Calculated properties

interstitial H in amorphous Ga-Zn oxide (Ga:Zn = 1:1), 162-atom sample no. 2, Fermi level at the conduction band minimum, against ½H2 by hybrid DFT (HSE06) (remark: a learned potential made the glass; not checked against measurements) => most-stable-site formation energy (charge -1, only hydridic H counted at -1) -0.22 eV
gas-phase dissociative electron attachment e⁻ + AlMe3(NCMe) → AlMe2(NCMe) + CH3⁻, NCMe: acetonitrile by CCSD(T)//ωB97X-D3(BJ) (remark: not checked against measurements) => minimum energy thermochemically required for the reaction at 0 K 3.19 eV
gaseous MgMe, name: methylmagnesium by PBE0-D3(BJ)//ωB97X-D3(BJ) (remark: not checked against measurements) => vertical IP 6.72 eV, adiabatic ionization potential 6.70 eV, vertical electron affinity 0.74 eV, adiabatic electron affinity E$_{ea}$ 0.81 eV, vertical detachment energy of the anion 0.79 eV
thermal ALD of Mo on Mo(110) from MoOCl4, then CO, doses: 10 Pa for 2 s then 100 Pa for 10 s, with 5 s purges by a mean-field microkinetic model on rev-vdW-DF2 (worse than guessing on published processes) (remark: this model missed its lab check; saturation is unsure, as dense layers rebuild the surface; no growth of Mo, with solid C favoured; that may be false, as this functional puts deposition too far uphill) => net Mo GPC at 300 °C 0.00 atoms/nm²
Cu$_{2}$O(100) with bridging OH at an areal density of 5.6/nm², standing in for copper's native oxide, reaction [C6H6N]* + MoCl5 → Cl* + [C6H6N]MoCl4 at a full inhibitor layer of aniline (bound by aniline + OH* → C6H6N* + H2O; 4.2 per nm²), slab cell with a surface area of 1.43 nm² by r2SCAN+rVV10 (remark: not checked against measurements; a surface atom is drawn up, over an unknown barrier; from a constrained structure, not a true saddle; its electronic state is in doubt) => energy of the transition state with respect to the separated reactants 0.96 eV
single Ga atom on suspended single-layer 1H-MoSe$_{2}$ with one V_Se in the top face by RPBE on r2SCAN+rVV10 geometries (remark: not checked against measurements; assumes that the spin changes freely) => through-layer migration barrier for an atom landing on the upper face, relative to its landing site 3.70 eV, activation energy for passing through the sheet from below, starting from the landing site 3.31 eV
zincblende Al$_{0.83}$Sc$_{0.17}$N with 12.5% In cation substitution, unstressed, disorder represented by a single Al$_{34}$Sc$_{8}$In$_{6}$N$_{48}$ quasirandom cell by HSE06 on r2SCAN+rVV10 geometries (remark: not checked against measurements) => valence-band maximum relative to that of the wurtzite phase, aligned at the anions -0.11 eV, conduction band minimum relative to that of the wurtzite phase, anion-aligned -0.25 eV
Al-substituted 4H-SiC (P63mc, 2.78% of C atoms replaced, dopant density 1.3×10²¹ cm⁻³), periodic neutral impurity centers of 3m symmetry, pseudo-cubic site with a first shell of 4 Si, pristine r2SCAN lattice vectors, non-SOC calculation by HSE06 on r2SCAN geometries (remark: not checked against measurements; another form is close in energy, and other methods may prefer it) => shift of the valence band maximum on doping, referenced to the host atomic cores -0.172 eV, spectral weight retained by the valence band edge 78 %, atom-projected weight of Al at the valence band edge E$_{V}$ 0.5 %, VBM exchange splitting ΔE$_{ex}$ (minority − majority) 0.018 eV, host-core-aligned shift of the conduction band minimum (CBM) with doping 0.076 eV, conduction-band-edge spectral weight after doping 94 %
reaction AlCpCl2* → AlCl2* + (Cp)* on Al-terminated Al3Ta(110) by optB88-vdW//rev-vdW-DF2 (remark: the same calculation in rev-vdW-DF2 missed its lab check; the saddle has no imaginary mode on a rigid slab) => barrier height from the adsorbed reactant to the transition state 0.61 eV, E$_{TS}$ − E(gas-phase reactant) -1.84 eV
InSb [F$\bar{4}$3m, No. 216], (110) APB with an in-plane rigid-body translation, after in-plane rigid-body translation from the ideal configuration by PBEsol on r2SCAN geometries (remark: not checked against measurements) => fault energy per unit area 391 mJ/m²
rutile TiO2 with 2 Ga for Ti and 1 O vacancy in 8 formula units, lowest arrangement found, (001) film at +2% biaxial strain, space group P1, the ideal rutile cell's axes a ≤ b by DFT (LDA) (remark: not checked against measurements) => unit-cell edge length a 4.641 angstrom, b-axis length 4.641 angstrom, unit-cell edge length c 2.907 angstrom, V$_{cell}$/Z 31.30 Å^3, maximum deviation of the cell angles from 90° 1.8 degrees
wurtzite AlN with Mg on 25% of the cation sites and Hf on 25% of the cation sites, stress-free, one quasi-random Al24Mg12Hf12N48 cell by DFT-PBEsol => c-axis longitudinal acoustic velocity with piezoelectric stiffening 6.37 km/s
gaseous BMe2Et by PBE0-D3(BJ) => dipole moment of the molecule, μ 0.05 D, ε$_{HOMO}$ -8.10 eV, calculated HOMO/LUMO gap, ΔE$_{H}$-L 7.88 eV, ZPE 371.7 kJ mol⁻¹, absolute entropy at 298 K (standard state) 355 J/(mol K), calculated harmonic wavenumber of the strongest IR absorption band 1325 cm-1
a-Al$_{2}$O$_{3}$ slab with 7.2 surface OH per nm², reaction Ru(tmm)(CO)3 → Ru(tmm)(CO)2* + CO (Ru(tmm)(CO)3 = tricarbonyl(trimethylenemethane)ruthenium) at a full inhibitor layer of bis(dimethylamino)dimethylsilane (bound by SiMe2(NMe2)2 + H* → SiC4H12N* + C2H7N; 1.8 per nm²), 1.11 nm² periodic slab, gas held at 10 Pa by transition-state theory on HSE06-D3(BJ)//r2SCAN+rVV10 (remark: not checked against measurements; from a constrained structure, not a true saddle; one patch of a glass that a learned potential made; the slab has a lower form; with estimated vibrations) => log10 of the net turnover frequency in s⁻¹ at 150 °C, neglecting competing reactions -25.3, log10 of the net turnover frequency in s⁻¹ at 250 °C, neglecting competing reactions -20.5, log10 of the net turnover frequency in s⁻¹ at 350 °C, neglecting competing reactions -17.3
single Xe atom on pristine freestanding graphene, saddle-point configuration for penetration by r2SCAN+rVV10 (remark: bonds of the sheet break open; the spin state depends on the k-mesh) => total spin magnetic moment 0.00 μB, size of the largest atomic moment that opposes the main one (in its PAW sphere) 0.23 μB, size of the largest atomic moment (in its PAW sphere) 0.36 μB
antipolar orthorhombic HfO$_{2}$ (space group Pbca) in which lanthanum and gadolinium substitute for 6.25% and 6.25% of the cations, respectively, and 3.12% of the oxygen sites are left empty to compensate, unstressed, disorder represented by a single Hf$_{28}$La$_{2}$Gd$_{2}$O$_{62}$ quasirandom cell by DFT (r2SCAN) (remark: not checked against measurements) => energy difference from the polar Pca2_1 phase, E − E(Pca2_1) -3.8 meV per formula unit
gaseous SiH(NCO), name: hydrido(isocyanato)silicon by binary-encounter-Bethe (BEB) theory on Hartree-Fock orbitals with an ωB97M-V threshold (remark: not checked against measurements) => total electron ionization (EI) cross-section maximum 7.68 Å², peak position of the electron-impact ionization cross section 75 eV
the aqueous cleavage of the Sn-O bond of Sn(OH)3-OSn(OH)3 (a cluster model of SnO2) by HF, no further explicit waters, etchant at 1 mol/L, a path on which the metal first binds the new group by B3LYP-D4/C-PCM (remark: this method missed its lab check; the metal has fewer neighbors than in many solids, so may react far more easily than its film; the metal may hold too few waters; ωB97M-V's barriers on metals are below measured ones; forms with a further bridge, which can be much lower, were left out) => free energy difference at 25 °C between the two points that fix the ωB97M-V barrier (upper minus lower) 66.3 kJ mol⁻¹
AlAs, interstitial W by DD-RSH-CAM (remark: a lower state may be missing; spin-orbit coupling matters here, and is left out; less sure for a partly filled d or f shell; this method missed its lab check) => transition level ε(2+/1+) measured from the VBM 0.65 eV, transition level ε(2+/1+) measured down from the CBM 1.58 eV, transition level ε(1+/0) measured from the VBM 1.20 eV, transition level ε(1+/0) measured down from the CBM 1.03 eV
single Ru adatom on S-covered Cu(100) (θ_S = 0.25 ML) by transition-state theory on PBEsol with r2SCAN+rVV10's prefactor (remark: not checked against measurements; functionals disagree on its spin; the added element's arrangement is assumed) => hop frequency per pathway in the easiest direction at 25 °C 2e-14 s⁻¹, hop frequency per pathway in the easiest direction at 100 °C 4.1e-09 s⁻¹, hop frequency per pathway in the easiest direction at 250 °C 0.0047 s⁻¹, hop frequency per pathway in the easiest direction at 400 °C 11 s⁻¹
amorphous In-Zn oxide (In:Zn = 1:3), O atom (bonded to 1 In and 3 Zn; 2.95 Å from the defect) at an O vacancy holding one H (charge -1; as H on metal; the missing O was bonded to 4 Zn; nearest metals Zn at 1.3 Å, Zn at 1.7 Å, Zn at 1.7 Å, Zn at 2.8 Å and In at 3.3 Å) by DFT (r2SCAN) (remark: not checked against measurements; a learned potential made the glass; it may ionize in a larger cell; metals trap two of the electrons, and in HSE06 such forms are almost never as stable as charge +1; includes a lasting rearrangement of the glass; without the cell's charged background, about 0.2 eV higher per unit of positive charge; with the core hole its sign may differ) => initial-state O 1s core-level binding energy shift relative to the O average in the defect-free film -0.01 eV, initial-state ΔBE(O 1s) vs. the same atom without the defect -0.28 eV
gas-phase dissociative ionization e⁻ + HfCp2Cl2 → HfCp2Cl + Cl⁺ + 2 e⁻ by PBE0-D3(BJ)//ωB97X-D3(BJ) (remark: not checked against measurements) => minimum energy thermochemically required for the reaction at 0 K 17.55 eV
Mo$_{2}$N [I4$_{1}$/amd, No. 141], random substitution of molybdenum by silicon, Mo-site fraction 18%, overall site fraction 12.0/100 by r2SCAN on PBEsol geometries (remark: the perfect host distorts too; even the perfect host changes shape in PBEsol, so it may not keep this structure; a cell changed shape, which a film might not allow) => approx. Mo share of PDOS(E$_{F}$) 91 %, approx. N share of PDOS(E$_{F}$) 6 %, approx. Si share of PDOS(E$_{F}$) 2 %
a-InGaZnO$_{4}$ (cooling rate 3 K/ps), O atom (bonded to 1 In, 2 Ga and 1 Zn; 2.64 Å from the defect) at an O vacancy holding one H (charge -1; as H on metal; the missing O was bonded to 2 Ga and 2 Zn; nearest metals Zn at 1.3 Å, Zn at 1.6 Å, Ga at 2.3 Å, In at 2.8 Å and Ga at 3.2 Å) by DFT (r2SCAN) (remark: such values missed their lab check; a learned potential made the glass; it may ionize in a larger cell; metals trap two of the electrons, and in HSE06 such forms are almost never as stable as charge +1) => NQCC C_Q for ¹⁷O 3.58 MHz, asymmetry η$_{Q}$ of the quadrupole coupling tensor 0.61